According to PBEsol, a neutral P interstitial in In2GaP3 (P3m1) (24-atom cell, from the pure elements) has a formation energy of 2.5 eV. According to PET-MAD-S 1.6 (machine-learned potential), a neutral Si vacancy (next to 3 Mo, 5 Si, 1 Ta and 1 W) in TaWMoSi6 (Fmm2) (27-atom cell, from the pure elements) has a formation energy of 2.1 eV. At the PET-OMAD-S (machine-learned potential) level, the Se_Au⁰ defect (2-fold site) in β-AuSe (C2/m) (36-atom host supercell, Se-rich regime) (remark: doubtful: it includes the strain energy of another functional's geometry) shows a formation energy of 0.4 eV. At the LDA level, the V_Ir⁰ defect in Pb2Ir2O7 (Fd-3m) (44-atom simulation cell, with respect to the elemental phases) (remark: doubtful: it includes the strain energy of another functional's geometry) shows a formation energy of 5.8 eV. According to PET-OMat-S (machine-learned potential), the V_In⁰ defect in AlGaInP3 (P3m1) (24-atom simulation cell, with respect to the elemental phases) has a formation energy of 3.8 eV. According to PBE+D3(BJ), the S_Mo⁰ defect (site 1 of 2) in MoWS3Te (P3m1) (36-atom simulation cell, with respect to the elemental phases) has a formation energy of 5.6 eV. At the PET-OMat-S (machine-learned potential) level, the V_Te⁰ defect (site 4 of 4) in Mo3WTe8 (P-6m2) (36-atom simulation cell, with respect to the elemental phases) (remark: doubtful: it includes the strain energy of another functional's geometry) shows a formation energy of 2.1 eV. According to MACE-MPA-0 (machine-learned potential), the C_i⁰ defect in NiCoB2 (Amm2) (24-atom simulation cell, with respect to the elemental phases) has a formation energy of 3.4 eV. At the rSCAN level, a neutral N vacancy (site 8 of 8) in Sn2GeSi3N8 (Pm) (28-atom cell, from the pure elements) (remark: doubtful: it includes the strain energy of another functional's geometry) shows a formation energy of 5.4 eV. According to LDA, the V_S⁰ defect in a sheet of Ge2SSe (36-atom simulation cell, with respect to the elemental phases) (remark: doubtful: it includes the strain energy of another functional's geometry) has a formation energy of 2.4 eV. At the PET-OMAD-S (machine-learned potential) level, a neutral Bi vacancy in Rb2Mg2SbBi (P4mm) (24-atom cell, from the pure elements) shows a formation energy of 2.6 eV. According to LDA, the V_Si⁰ defect (site 1 of 2) in ZrHfSi2O8 (I-4m2) (36-atom simulation cell, with respect to the elemental phases) (remark: doubtful: it includes the strain energy of another functional's geometry) has a formation energy of 15.7 eV. According to LAK, a neutral In vacancy (site 1 of 2) in In2AlN3 (P3m1) (24-atom cell, from the pure elements) (remark: doubtful: it includes the strain energy of another functional's geometry) has a formation energy of 6.3 eV. Experimentally, Sb (rhombohedral, R-3m) has a vacancy formation energy of 1.4 eV. According to PBE, the V_Sb⁰ defect in rhombohedral Sb (R-3m) (32-atom simulation cell, with respect to the elemental phases) (remark: doubtful: it includes the strain energy of another functional's geometry) has a formation energy of 1.0 eV. At the PBE level, a neutral F interstitial in LiF (Fm-3m) (32-atom cell, Li-rich) shows a formation energy of 7.7 eV. According to MS2, a neutral Ar interstitial in LaNbO4 (I41/a) (24-atom cell, from the pure elements) (remark: doubtful: it includes the strain energy of another functional's geometry) has a formation energy of 4.9 eV.